Calculated properties

| Crystal | Symmetry | System | Theory | Remark | Result |
|---|---|---|---|---|---|
| isolated Mo adatom on two pseudomorphic Pd layers grown on Mo(110) | - | - | r²SCAN+rVV10 | a lower site may have been missed; the added element's arrangement is assumed | shortest adatom–Pd bond length at the saddle point of the hop with the lowest activation energy 2.31 Å; elevation above the unadsorbed surface's outermost atom at the activated state of the easiest hop 0.71 Å; net atomic charge from Bader analysis at the saddle of the easiest hop 0.94 e; abs(μ_spin) on the adatom (Hirshfeld, easiest-hop saddle) 1.42 μB |
| arsenic selenide | C2/m | Ta interstitial (Ta_i) | r²SCAN+rVV10 with HSE06 band edges | a lower state may be missing; the guest may have taken a host atom's site; a further charge may be stable; this method missed its lab check | highest stable charge state 3 e |
| clean NiAl(110) slab | - | Al atom (bonded to C and 2 Cl, and to Ni of the surface) of intact adsorbed AlMeCl2, adsorbed at an areal density of 1.08/nm² | r²SCAN on r²SCAN+rVV10 geometries | - | ground-state Bader charge of Al 2.18 e; Q_Bader of Al (final state, incl. core-hole charge) 1.59 e; Bader electron gain ΔN of the adsorbate in response to core ionization (overestimates the transferred charge) 1.23 |
| the gas-phase dissociative ionization e⁻ + SeMe(NHMe) → SeMe⁺ + NHMe + 2 e⁻ | - | - | B2GP-PLYP-D3(BJ)//ωB97X-D3(BJ) | not checked against measurements | thermochemical threshold Eth(0 K) 10.99 eV |
| first transition state in the aqueous cleavage of the Si-O bond of Si(OH)3-OSiH3 (a cluster model of SiO2) by water (helped by H2PO4⁻) | - | 3 further explicit waters, etchant at 1 mol/L, associative path; at this point: Si-O forms | ωB97M-V/SMD//B3LYP-D4 | - | Si-O Wiberg bond order (bond to the leaving group) 0.64; central Si atomic charge (IAO) 1.89 e; intrinsic atomic orbital (IAO) charge of the departing oxygen -1.03 e; Wiberg index for the partially formed Si-O bond 0.22 |
| a-InGaZnO4 (cooling rate 3 K/ps) | - | Ga atom (bonded to 4 O; 2.31 Å from the defect) at interstitial H (charge +1; as a hydroxyl; nearest metals Ga at 2.3 Å, Ga at 2.6 Å, In at 2.8 Å, In at 3.1 Å and In at 3.1 Å) | r2SCAN | such values missed their lab check; a learned potential made the glass | ⁷¹Ga quadrupole coupling constant (C_Q) -22.6 MHz; η (EFG) 0.11 |
| a-InGaZnO (In:Ga:Zn = 2:1:3) | - | Zn atom (bonded to 4 O at 1.84 to 2.08 Å), quenched sample no. 2, free of defects | r2SCAN | such values missed their lab check; a learned potential made the glass | ⁶⁷Zn NMR quadrupolar coupling parameter C_Q -25.8 MHz; η (EFG) 0.84 |
| C at an interstitial site of the (101)[010] STGB in θ-CuAl2 | - | GB solute coverage = 1.08 atoms nm⁻² | r2SCAN | not checked against measurements; a lower structure of the clean boundary exists | energy of segregation from the same kind of site in bulk CuAl2 to the most stable site (negative if bound) -0.64 eV |
| adsorbed layer of F atoms on Al/Rh-terminated RhAl(110) | - | surface cell area 1.01 nm² | optB88-vdW//rev-vdW-DF2 | not checked against measurements | E_f per adsorbate at 1.0 nm⁻² (average, referenced to F2(g)) -3.64 eV; E_f per adsorbate at 4.0 nm⁻² (average, referenced to F2(g)) -3.71 eV; E_f per adsorbate at 5.9 nm⁻² (average, referenced to F2(g)) -3.69 eV; E_f per adsorbate at 7.9 nm⁻² (average, referenced to F2(g)) -3.66 eV |
| He–Re pair (neutral atoms, isolated) | - | lowest electronic state found, relative to the separated-atom limit | scalar-relativistic PBE0 | not checked against measurements; lacks spin-orbit coupling, which matters here | interatomic potential at 0.6 Å 143.0 eV; interatomic potential at 0.7 Å 84.37 eV; interatomic potential at 0.8 Å 51.59 eV; interatomic potential at 0.9 Å 32.22 eV; interatomic potential at 1 Å 20.41 eV; interatomic potential at 1.1 Å 12.98 eV |
| a-InGaZnO (In:Ga:Zn = 4:2:3) | - | Ga atom (bonded to 4 O at 1.84 to 1.90 Å) (the lower in coupling of 2 such), quenched sample no. 1, free of defects | HSE06 on r²SCAN geometries | such values missed their lab check; a learned potential made the glass | ⁷¹Ga quadrupole coupling constant (C_Q) -14.8 MHz |
| wurtzite gallium nitride | - | complex of a missing Ga atom and a missing N atom (VGa–VN), overall spin moment 1 μB when the defect charge is +1, 0 μB when it is 0 | HISS | such values missed their lab check | Franck–Condon shift dFC in charge state +1, from the geometry of charge state 0 0.71 eV; Huang-Rhys parameter for charge state +1, from the relaxed geometry of charge state 0 16; effective vibrational energy ħΩ of the charge +1 state along the +1/0 configuration coordinate 38 meV; Franck–Condon shift dFC in charge state 0, from the geometry of charge state +1 0.75 eV; Huang-Rhys parameter for charge state 0, from the relaxed geometry of charge state +1 16; effective vibrational energy ħΩ of the charge 0 state along the +1/0 configuration coordinate 41 meV |
| gaseous TaCl3Br⁻ | - | triplet, anion of: bromotrichlorotantalum | PBE0-D3(BJ)//ωB97X-D3(BJ) | the singlet is spin-contaminated, so the true gap may differ much; a ground state's spin is unsure | singlet–triplet splitting ΔEST (singlet minus triplet, no ZPE) 0.23 eV |
| clean Ru(0001) | - | reaction [C3H7O]* + Hf(NMe2)4 → NMe2* + [C3H7O]Hf(NMe2)3 (Hf(NMe2)4 = tetrakis(dimethylamido)hafnium) at a full inhibitor layer of isopropanol (bound by iPrOH → C3H7O* + ½ H2; 3.8 per nm²), 1.57 nm² supercell | rev-vdW-DF2//r²SCAN+rVV10 | not checked against measurements; the separated products may be too high | energy of the separated products relative to the separated reactants -0.35 eV |
| unsupported 6-cation-layer HfO2 (101) slab cleaved from the tetragonal P42/nmc phase | - | indexed to lattice parameters 3.6, 3.6 and 5.2 Å, clean slab, each 45 Å² surface cell containing 1 O vacancy and 2 In on second-cation-layer Hf sites | r²SCAN+rVV10 | this method missed its lab check; the doped film is only metastable; the doped film is only metastable with the dopants in the middle | segregation energy from the film's middle (negative if favorable) -0.811 eV per In |
| SiHMe3 adsorbed on bare Cu(111) | - | not dissociated, surface concentration 1.14E14 cm-2 | vdW-DF2 | the same calculation in r2SCAN+rVV10 missed its lab check | adsorption energy (negative if bound) -0.40 eV |
| the gas-phase reaction AlH2(vinyl) → AlH3 + C2H2 | - | - | r²SCAN-D4//PBE0-D3(BJ) | not checked against measurements; the saddle lies below the separated products | single-step barrier height in enthalpy at 298 K 169.2 kJ mol⁻¹ |
| gas-phase reaction Nb(NtBu)(OiPr)3 → Nb(NtBu)H(OiPr)2 + Me2CO | - | - | transition-state theory on ωB97M-V//PBE0-D3(BJ) | not checked against measurements; the saddle lies below the separated products | decadic logarithm of k∞ in s⁻¹ at a temperature of 200 °C -6.0; decadic logarithm of k∞ in s⁻¹ at a temperature of 300 °C -2.5; decadic logarithm of k∞ in s⁻¹ at a temperature of 400 °C 0.0 |
| amorphous InZnO_x (In/Zn = 2/1) | - | O atom (bonded to 3 In and 1 Zn; 3.71 Å from the defect) at an O vacancy holding two H (charge 0; as two H on metals; the missing O was bonded to 4 In; nearest metals In at 2.1 Å, In at 2.2 Å, In at 2.7 Å, In at 3.0 Å and In at 3.5 Å) | LAK on r²SCAN geometries | such values missed their lab check; a learned potential made the glass; the structure isn't a minimum in HSE06; the sign means little, as η is near 1 | ¹⁷O C_Q 2.49 MHz |
| gas-phase ion-pair formation e⁻ + TiCp(OH) → TiCp⁺ + OH⁻ + e⁻ | - | - | B2GP-PLYP-D3(BJ)//ωB97X-D3(BJ) | not checked against measurements | thermochemical threshold Eth(0 K) 9.31 eV |
| splitting of molecularly adsorbed B2 into 2 B adatoms on Al/Ir-terminated IrAl(110) | - | - | harmonic transition-state theory on RPBE//rev-vdW-DF2 | - | log10(k1/s⁻¹), forward step, T = 200 °C 2.6; log10(k1/s⁻¹), forward step, T = 300 °C 4.5; log10(k1/s⁻¹), forward step, T = 400 °C 5.9; base-10 logarithm of the per-site reverse rate constant in s⁻¹ at 300 °C and unit coverages -4.4 |
| Si-Si bond-breaking attack of OH⁻(aq) on the SiH2(OH)-Si(SiH3)3 cluster model of silicon | - | with 3 extra explicit water molecules and 1 M etchant, via an associative route | ωB97M-V/SMD//B3LYP-D4 | this method missed its lab check; in ωB97M-V/SMD it lies below a neighboring minimum, so is no barrier from that side | relative Gibbs energy of TS2 (Si-Si cleavage, 25 °C, separated reactants = 0) -4.2 kJ mol⁻¹ |
| gaseous GaCl(NH2)2 | - | name: diamidochlorogallium | ωB97M-V without VV10//ωB97X-D3(BJ) | - | dipole moment μ 2.76 D |
| SiHCl3* dissociation to SiHCl2* + Cl* on Si-terminated RhSi(011), a MnP-type structure indexed with b < a < c | - | - | RPBE//rev-vdW-DF2 | not checked against measurements | energy of reaction with all species adsorbed separately -1.20 eV |
| Ru–Au pair (neutral atoms, isolated) | - | lowest state found, E_int/Vnn, with Vnn the nuclear repulsion energy | scalar-relativistic r²SCAN | not checked against measurements | screening function φ(0.4 Å) 0.0628; screening function φ(0.45 Å) 0.0491; screening function φ(0.5 Å) 0.0389; screening function φ(0.6 Å) 0.0255; screening function φ(0.7 Å) 0.0172; screening function φ(0.8 Å) 0.0115 |
| P–Pd pair (neutral atoms, isolated) | - | lowest-lying state found, central collision (b = 0), energy in the centre-of-mass frame | scalar-relativistic LDA | not checked against measurements | distance of closest approach r0 at E = 1000 eV 0.540 Å; distance of closest approach r0 at E = 3000 eV 0.369 Å |
| intralayer W_i in freestanding 1L-WS2 (2H, biaxial strain ε = +4%) | - | - | r²SCAN+rVV10 | - | favored charge state with the Fermi energy at the gap centre 0.00 e |
| gas-phase reaction Ge(OiPr)4 + H2O → Ge(OH)(OiPr)3 + iPrOH | - | - | transition-state theory on ωB97M(2)//PBE0-D3(BJ) | not checked against measurements; the barrier from the reactants' complex may be much higher | log10 of the pseudo-first-order rate constant in s⁻¹ at 100 Pa of co-reactant and 200 °C -5.1; log10 of the pseudo-first-order rate constant in s⁻¹ at 100 Pa of co-reactant and 300 °C -3.9; log10 of the pseudo-first-order rate constant in s⁻¹ at 100 Pa of co-reactant and 400 °C -3.0 |
| polar orthorhombic (Pca21) HfO2 with Sr on 3.12% of the cation sites and compensating vacancies on 1.56% of the O sites | - | clamped to the polar phase's (001) plane at -1% biaxial strain, in its own lowest orientation, one quasi-random Hf31SrO63 cell | r2SCAN | not checked against measurements | ΔE vs. polar Pca21 film 0.0 meV per formula unit |
| aqueous cleavage of the Si-O bond of Si(OH)2-O in the ring Si(OH)2O(Si(OH)2O) (a cluster model of strained SiO2) by acid hydrolysis with H3O⁺ | - | with 3 extra explicit water molecules and 1 M etchant, via an associative route | r²SCAN-D4/SMD//B3LYP-D4 | this method missed its lab check; the vibrations don't confirm a saddle; probably too high, as the hydronium must stay beside the bond | activation free energy at 25 °C (largest rise from the reactants or any earlier minimum) 42.6 kJ mol⁻¹; log10 of the reaction rate per bond in 1/s from the Eyring equation at 25 °C with 1 M etchant 5.3 |
| amorphous Ta2O5 with 4.7 OH per nm² | - | reaction O-H* + Ru(dmbd)(CO)3 → O-Ru(CO)3(dmbd·H)* (Ru(dmbd)(CO)3 = tricarbonyl(2,3-dimethylbutadiene)ruthenium), 1.27 nm² cell | r²SCAN+rVV10 | not checked against measurements; one patch of a glass that a learned potential made; the slab has a lower form | E(adsorbed products) − E(separated reactants), with the surface annealed -1.24 eV |
| the product complex of the gas-phase ligand exchange IrF6 + BCl3 → IrClF5 + BCl2F | - | quartet | PW6B95-D3(BJ)//ωB97X-D3(BJ) | not checked against measurements; strong spin-orbit coupling is left out | 298 K enthalpy referenced to the isolated reactants -115.7 kJ mol⁻¹ |